PBEsol predicts that TiWAl4 (Amm2, orthorhombic) (uniaxial strain ε = -1% along [001]) has a maximum distance from Ti to its first-shell neighbors of 2.872 Å and an average Poisson strain of 0.368 %.

r2SCAN predicts that ordered Hf0.5Ti0.5N (C2/m, monoclinic) (+2.4% (001) biaxial strain) has a maximum distance from Ti to its first-shell neighbors of 2.288 Å and an out-of-plane strain ε_⊥ for the (001) orientation of -1.492 %.